CuMg<sub>3</sub>Sn<sub>2</sub>S<sub>8</sub> (space group No. 44); r2SCAN; sulfur 3p band centre (filled states only, Fermi level at zero): -2.28 eV
Hf4GeC2Bi (space group P-6m2); r2SCAN; carbon 2p band centre (filled states only, Fermi level at zero): -3.90 eV; bismuth 6s occupation number per atom: 1.7; bismuth 6s band centre (filled states only, Fermi level at zero): -11.89 eV; bismuth 6p occupation number per atom: 3.4; bismuth 6p band centre (filled states only, Fermi level at zero): -3.94 eV
BiZrS<sub>2</sub> (space group No. 15); r2SCAN; sulfur 3p band centre (filled states only, Fermi level at zero): -4.10 eV
Y8SbAs3Te4 (space group R-3m); r2SCAN+rVV10; arsenic 4s band centre (filled states only, Fermi level at zero): -11.43 eV; arsenic 4p occupation number per atom: 4.0; arsenic 4p band centre (filled states only, Fermi level at zero): -3.35 eV; tellurium 5s occupation number per atom: 1.6; tellurium 5s band centre (filled states only, Fermi level at zero): -12.52 eV; tellurium 5p occupation number per atom: 4.6